Simulation summary

When TmHg intermetallic (Pm-3m) is calculated with PBE, the calculated energy gap is 0.00 eV.

We ran LDA on Co3Pt2 intermetallic (C2/m) (remark: doubtful: it includes the strain energy of another functional's geometry) and found that its E_form is -0.02 eV atom⁻¹.